Computed values

With r2SCAN on HSE06 geometries, we obtain for the (Si_Ge–H_i) defect complex in Ge (at the measured lattice, charge 0, spin 1/2, about C3v symmetry, nucleus: Ge with 4 Ge at 2.43 to 2.45 Å, 3.71 Å from the atom with the most spin, mean of 3 alike) (remark: this charge is never the stable one; probably depends on the cell's size; the isotropic part lacks core polarization) a ⁷³Ge Fermi contact hyperfine interaction of -14.7 MHz and a ⁷³Ge dipolar hyperfine constant T (A∥ = a_iso + 2T) of 0.35 MHz.
Calculations on the Os_Ge defect in argutite (GeO2) (charge +1, spin 3/2, about D2h symmetry, nucleus: Ge with 6 O at 1.85 to 1.90 Å, 3.47 Å from the atom with the most spin, mean of 4 alike) with HSE06 hybrid DFT (remark: the ground state is unsure; the isotropic part lacks core polarization) yield a ⁷³Ge Fermi contact hyperfine interaction of -0.81 MHz and a ⁷³Ge dipolar hyperfine constant T (A∥ = a_iso + 2T) of -0.13 MHz.